Calculated properties

amorphous form of Ga2O3, O atom (neighbours Ga at 1.79 Å (which has 4 O), Ga at 1.91 Å (5 O), Ga at 2.19 Å (4 O); 2.47 Å from the defect) at an O vacancy holding one H (charge -1; as H on metal; the missing O was bonded to 3 Ga; nearest metals Ga at 1.7 Å, Ga at 1.9 Å, Ga at 2.2 Å, Ga at 2.7 Å and Ga at 3.2 Å) | HSE06 on r²SCAN geometries (remark: such values missed their lab check; a learned potential made the glass; metals trap two of the electrons, and in HSE06 such forms are almost never as stable as charge +1) | C_Q(¹⁷O) 5.55 MHz | asymmetry parameter η of the electric field gradient tensor 0.70
amorphous form of InGaZnO4, O atom (bonded to 3 In and 1 Ga; 2.86 Å from the defect) at interstitial H (charge +1; as a hydroxyl; nearest metals In at 2.6 Å, In at 2.6 Å, In at 2.8 Å, Ga at 3.3 Å and In at 3.3 Å) | HSE06 on r²SCAN geometries (remark: such values missed their lab check; a learned potential made the glass) | C_Q(¹⁷O) 5.07 MHz
amorphous 1:1:2 indium-gallium-zinc oxide, O atom (bonded to 1 In and 3 Zn; 3.74 Å from the defect) at an O vacancy holding two H (charge 0; as two H on metals; the missing O was bonded to 1 In and 3 Zn; nearest metals Zn at 1.8 Å, In at 2.1 Å, Zn at 2.1 Å, Zn at 2.6 Å and Zn at 3.5 Å) | LAK on r²SCAN geometries (remark: such values missed their lab check; a learned potential made the glass) | C_Q(¹⁷O) 2.65 MHz
amorphous 1:2:1 indium-gallium-zinc oxide, O atom (bonded to 2 In and 1 Ga; 2.72 Å from the defect) at an O vacancy (charge +2; the missing O was bonded to 1 In and 2 Ga; nearest metals Ga at 2.1 Å, In at 2.4 Å, Ga at 2.5 Å, Ga at 3.2 Å and Ga at 3.4 Å) | HSE06 on r²SCAN geometries (remark: such values missed their lab check; a learned potential made the glass) | C_Q(¹⁷O) 6.11 MHz